DFT results

baddeleyite-type HfO₂, complex formed by a scandium dopant on a hafnium site and a carbon dopant on an oxygen site, charge +2, spin 1/2, on the O site with 3 Hf at a mean 2.08 Å, about C1 symmetry, nucleus: Sc with 6 O at 2.04 to 2.24 Å and 1 C at 2.65 Å, part of the defect, 2.65 Å from the atom with the most spin by HSE06 hybrid DFT (remark: not checked against measurements; the sign means little, as η is near 1) -> quadrupole coupling eQVzz/h of ⁴⁵Sc -20.3 MHz, field-gradient asymmetry η 0.99